Compound & Case & Method & Remark & Result \\
\hline
SF6 adsorbed on α-cristobalite SiO2(101) with 4.9 single silanols per nm² & coverage 0.61 per nm², intact & RPBE-D3//r2SCAN+rVV10 & the same calculation in r2SCAN+rVV10 missed its lab check & ΔE$_{ads}$ (negative means binding) -0.19 eV \\
amorphous Ta2O5 with 4.7 OH per nm² & reaction O-H* + Mo(NMe2)4 → O-Mo(NMe2)3* + HNMe2 (with further changes of bonds; Mo(NMe2)4 = tetrakis(dimethylamido)molybdenum), 1.27 nm² cell, gas at 10 Pa & transition-state theory on rev-vdW-DF2//r2SCAN+rVV10 & not checked against measurements; one patch of a glass that a learned potential made; other bonds change too; the path was followed in a higher electronic state; the slab has a lower form; with estimated vibrations & Arrhenius desorption energy E$_{des}$ of the gaseous product, T = 250 °C 0.65 eV; common logarithm of k$_{des}$ in s⁻¹ for the volatile product at 250 °C 7.7 \\